First-principles data

Crystal  System  Method  Remark  Result
hydroxylated (101) face of α-cristobalite SiO2 with 4.9 OH nm⁻² present as single silanols  band of the O-H stretch of OH bonded to Ru and Si (one mode per cell) at the reacting site before the step O-Ru(C5H5)* + HCOOH → O-Ru(O2CH)* + CpH (earlier: RuCp2 binds at O-H and loses Cp as CpH), computational cell 1.6 nm² in area  DFT (PBEsol)  not checked against measurements; rough, from few k-points  infrared intensity (per cell, summed over both in-plane directions) 73 km/mol
single Mn adatom on bare W-terminated WC(0001)  -  r2SCAN+rVV10  this method missed its lab check on metal adatoms; functionals disagree on its spin  adsorption energy from the free atom (negative if bound) -3.061 eV
a-HfO2 on monolayer WSe2  Se atom (bonded to 3 W at 2.52 to 2.53 Å; 3.0 Å from the defect's centre; 1.5 Å into the monolayer WSe2 from the interface) at an O dangling bond (backed by one Hf) (charge -1; 1.0 Å into the amorphous HfO2 from the interface) in a stack  PBEsol ΔSCF on HSE06+D3(BJ) geometries  atoms' shifts narrowly missed their lab check; one small model of the interface  core-level Se 3d binding-energy shift (relative to the mean line inside the monolayer WSe2 without the defect) -0.29 eV; initial-state part of the Se 3d shift (relative to the mean line inside the monolayer WSe2 without the defect) -0.26 eV; final-state (screening) part of the Se 3d shift (relative to the mean line inside the monolayer WSe2 without the defect) -0.03 eV
NH2/OH/NH-terminated a-Si2N2O (1.7, 3.4 and 3.4 groups/nm², respectively)  etch step (*N)(*O)2Si(NH2) + HF(g) + NH3(g) → (*N)(*O)2SiF + NH3(g) + NH3(g) (HF replacing NH2, with NH3 as the proton's relay), Si site with initial bond lengths Si-O 1.63, 1.64 Å and Si-N 1.71, 1.72 Å, breaking the 1.71 Å bond, 1.18 nm² cell  r2SCAN+rVV10  a proton is already shared or passed in the adsorbed state; one patch of a glass that a learned potential made; one site of one small amorphous model; other bonds change too; the saddle covers only a later part of the step; the saddle may be that of another motion; the surface is metastable, as it has a lower form  zero-point correction to the activation barrier (from the adsorbed state) 0.01 eV
H/Ge(110) at a coverage of one H on every top-layer Ge atom  etch step (*Ge)(*GeH)2Ge• + BCl3(g) → (*Ge)(*GeH)2GeCl + BCl2(g) (the dangling bond taking Cl from BCl3), simulation box with 1.36 nm² in-plane area  RPBE//r2SCAN+rVV10  not checked against measurements  adsorption energy before reaction (negative if bound) 0.20 eV; reaction energy (from the separated reactants to the separated products) 1.51 eV
W occupying the Al sublattice at the Σ9 (221)[1-10] symmetric tilt boundary of CsCl-structured RuAl  3.75 solute atoms/nm²  PBEsol + Landauer transport  the same calculation in r2SCAN missed its lab check on pure metals' clean boundaries; the solute hardly binds there; the solute's site lies off the boundary plane; may not be converged  specific resistance added to the clean boundary's 0.447 fΩ m²; specific resistance 1.27 fΩ m²; mean electron reflection probability 63.6 %; Landauer conductance per area 0.5021 ×10¹⁵ S/m²
gaseous AlMe2(NEt2)  name: (diethylamido)dimethylaluminium  binary-encounter-Bethe (BEB) theory on Hartree-Fock orbitals with an ωB97M-V threshold  this method missed its lab check  peak total electron-impact ionization cross section 22.0 Å²
rhombohedral LaAlO3  Mg_Al-N_O complex, ground-state configuration in each charge state  DD-r2SCAN  rough, as the host's stress is far from linear; the supercell may bias an open shell's anisotropy; not checked against measurements  slope of the formation energy with tensile biaxial strain in the (001) plane (charge +3, Fermi level at the valence band top) -259 meV/%; slope of the formation energy with tensile strain under uniaxial stress along [100] (charge +3, Fermi level at the valence band top, minimum over orientations) -184 meV/%; slope of the formation energy with tensile strain under uniaxial stress along [100] (charge +3, Fermi level at the valence band top, maximum over orientations) 149 meV/%